Calculated properties

LaRh6Ge4 (P-6m2, hexagonal) by r²SCAN → mass density 10.04 g/cm³, signed distance to the hull of all other phases (positive above) -54 meV per atom, cohesive energy (E_coh) 5.52 eV atom⁻¹, DOS at E_F 0.34 per eV per atom
Tc2MnB3 (Cmcm, orthorhombic) by r²SCAN → enthalpy of formation -0.41 eV atom⁻¹
NaBeAs (P4/nmm) by PBE → total magnetic moment per atom 0.00 μB per atom
Co6Ga2Se7S2 (Cm) by r²SCAN → calculated band gap 0.70 eV